Computed values

Q: What does GGA-PBEsol give for Ag2SnPbBr6 (No. 8) (remark: doubtful: the cell and its end members may not have kept one structure)?
A: The ΔE_mix vs. P1 AgSnBr3 and P1 AgPbBr3 is 1.017 meV/atom.